| crystal | case | functional | remark | atoms-in-molecules (AIM) charge of the reacting O atom at the transition state [e] | atoms-in-molecules (AIM) charge of the reacting Ru atom at the transition state [e] | atoms-in-molecules (AIM) charge of the reacting C atom at the transition state [e] |
|---|---|---|---|---|---|---|
| amorphous SiO2 with 4.1×10¹⁴ OH/cm² | reaction RuCpEt(CO)2 → Ru(C5H5)Et(CO)* + CO (RuCpEt(CO)2 = dicarbonyl(cyclopentadienyl)(ethyl)ruthenium) at a full inhibitor layer of acetic acid (bound by AcOH + OH* → C2H3O2* + H2O; 3.4 per nm²), 1.45 nm² cell | r²SCAN+rVV10 | an unconfirmed saddle; one patch of a glass that a learned potential made; the slab has a lower form | -1.67 | 0.79 | 1.20 |